Simulation summary

Ag₆Ca₅Ba (Cmmm, no. 65) was studied in r2SCAN meta-GGA, where its reflectance at 450 nm equals 51 %, its reflectance at 550 nm equals 53 %, its reflectance at 633 nm equals 47 % and its reflectance at 650 nm equals 47 %. Within r2SCAN meta-GGA, Sn₂CuPt₉ (P4/mmm, no. 123) is found to have a reflectance at 450 nm of 58 %, a reflectance at 550 nm of 65 %, a reflectance at 633 nm of 66 % and a reflectance at 650 nm of 66 %. Within r2SCAN meta-GGA, MoW₂Nb₈ (C2/m, no. 12) is found to have a reflectance at 450 nm of 57 %, a reflectance at 550 nm of 58 %, a reflectance at 633 nm of 60 % and a reflectance at 650 nm of 61 %. W5Mo7 (C2/m) was studied in r2SCAN meta-GGA, where its reflectance at 450 nm equals 57 %, its reflectance at 550 nm equals 57 %, its reflectance at 633 nm equals 58 % and its reflectance at 650 nm equals 58 %. Within r2SCAN meta-GGA, PdIr₃Hf₄ (Pm, no. 6) is found to have a reflectance at 450 nm of 48 %, a reflectance at 550 nm of 46 %, a reflectance at 633 nm of 46 % and a reflectance at 650 nm of 46 %. Ag₅La₄Sr (P4/mmm, no. 123) was studied in r2SCAN meta-GGA, where its reflectance at 450 nm equals 42 %, its reflectance at 550 nm equals 54 %, its reflectance at 633 nm equals 50 % and its reflectance at 650 nm equals 51 %. Pt₂La₃ (R3̄m, no. 166) was studied in r2SCAN+rVV10, where its reflectance at 450 nm equals 44 %, its reflectance at 550 nm equals 59 %, its reflectance at 633 nm equals 64 % and its reflectance at 650 nm equals 64 %. Within r2SCAN meta-GGA, TaLaN₂ (R3̄m, no. 166) is found to have a reflectance at 450 nm of 29 %, a reflectance at 550 nm of 70 %, a reflectance at 633 nm of 78 % and a reflectance at 650 nm of 78 %. Within r2SCAN meta-GGA, LaZrSn (I4/mmm) is found to have a reflectance at 450 nm of 43 %, a reflectance at 550 nm of 44 %, a reflectance at 633 nm of 48 % and a reflectance at 650 nm of 49 %. HoAsS (Pnma) was studied in r2SCAN meta-GGA, where its reflectance at 450 nm equals 35 %, its reflectance at 550 nm equals 45 %, its reflectance at 633 nm equals 50 % and its reflectance at 650 nm equals 51 %. Within r2SCAN meta-GGA, Mn₄ZrSi₂ (P4₂/mnm, no. 136) is found to have a reflectance at 450 nm of 50 %, a reflectance at 550 nm of 51 %, a reflectance at 633 nm of 52 % and a reflectance at 650 nm of 53 %. Within r2SCAN meta-GGA, GaFe₃C (R3̄m, no. 166) is found to have a reflectance at 450 nm of 42 %, a reflectance at 550 nm of 42 %, a reflectance at 633 nm of 43 % and a reflectance at 650 nm of 43 %.